DFT results

Q: What does r2SCAN on HSE06 geometries give for C on N's site next to Si on Al's site in wurtzite AlN (P63mc) (charge +1, spin 1/2, about Cs symmetry, nucleus: Al with 4 N at 1.88 to 1.94 Å, 2.95 Å from the atom with the most spin) (remark: the isotropic part lacks core polarization)?
A: The isotropic ²⁷Al hyperfine coupling a is 7.50 MHz and the axial ²⁷Al hyperfine coupling b (A∥ = a + 2b) is 0.34 MHz.

Task: estimate the DD-PBE0 on HSE06 geometries result for Al-site Ta (Ta$_{\mathrm{Al}}$) in α-aluminium oxide (R$\bar{3}$c, #167) (charge -3, spin 1/2, about C1 symmetry, nucleus: Al with 6 O at 1.86 to 2.07 Å, 3.59 Å from the atom with the most spin) (remark: this charge is never the stable one; the isotropic part lacks core polarization).
Answer: isotropic ²⁷Al hyperfine coupling a 12.1 MHz and axial ²⁷Al hyperfine coupling b (A∥ = a + 2b) 0.87 MHz